## amorphous Hf2Si2O5N2, reaction Hf-O + HF → Hf-F + H-O of one molecule with one Hf-O bond, at one 2.02 Å bond picked for a low transition state, with the attacked Hf bonded to 6 O, and the leaving O to 2 Hf at an angle of 104° to the bond, before the molecule comes
r2SCAN+rVV10 results
remark: a learned potential made the glass
QTAIM charge of the attacked Hf center: 2.64 e
Bader charge q(O) of the leaving atom: -1.22 e

## amorphous HfO2, reaction Hf-O + NH3 → Hf-NH2 + H-O of one molecule with one Hf-O bond, at one 1.92 Å bond picked for a low transition state and for a low product, with the attacked Hf bonded to 7 O, and the leaving O to 2 Hf at an angle of 113° to the bond, in the product
r2SCAN+rVV10 results
remark: a learned potential made the glass; other bonds change too; the attacked bond doesn't fully break
QTAIM charge of the attacked Hf center: 2.63 e
Bader charge q(O) of the leaving atom: -1.28 e
partial charge (Bader) on the molecule's N: -1.43 e
QTAIM charge of the transferred H atom: 0.62 e

## amorphous HfSiO4, reaction Hf-O + H2 → Hf-H + H-O of one molecule with one Hf-O bond, at one 2.07 Å bond picked as typical, with the attacked Hf bonded to 6 O, and the leaving O to 1 Si and 2 Hf at angles of 100° and 141° to the bond, at the transition state
r2SCAN+rVV10 results
remark: a learned potential made the glass; the attacked bond doesn't fully break
QTAIM charge of the attacked Hf center: 2.57 e
Bader charge q(O) of the leaving atom: -1.40 e
Bader charge of the molecule's attacking hydrogen: -0.50 e
QTAIM charge of the transferred H atom: 0.66 e